We ran GGA-PBEsol on Sc5In2N7 (C2/m, monoclinic) (C2/m site ordering, fraction of unlike pairs = 33%) and found that its energy relative to the C2/m order with 38% unlike pairs is -0.232 meV/atom.